First-principles data

| formula | space group | system | method | remark | result |
|---|---|---|---|---|---|
| Ta | Im3̄m | free-standing (110) slab, 1.17 nm thick,, 5 layers of atoms, upper face decorated with ordered chlorine adatoms (6.5 nm⁻²), J ∥ [11̄1̄], T = 300 K | PBEsol on rescaled r2SCAN geometries | not checked against measurements | Sharvin conductance per unit width 16.9 G₀/nm; G_ballistic/A 1.13 ×10¹⁵ S/m²; Sharvin conductance per unit area relative to the bulk value 0.626; fraction of bulk conductivity at the same constant scattering time 0.403; ballistic conductance normalized to the clean-film value in the same crystallographic direction 0.844 |
| the gas-phase dissociative electron attachment e⁻ + GeH(NMe2)2 → GeH(NMe2)⁻ + NMe2 | - | - | r2SCAN-D4//ωB97X-D3(BJ) | not checked against measurements | thermodynamic threshold energy at 0 K 0.86 eV |